rev-vdW-DF2 run on InI in Cmcm finished: formation energy per atom = -0.50 eV atom⁻¹ [measured: formation enthalpy -116 kJ/mol (298 K)]
r2SCAN+D4, from the optical spectrum run on LiI3 in P-62m finished: conduction-electron plasma energy = 5.00 eV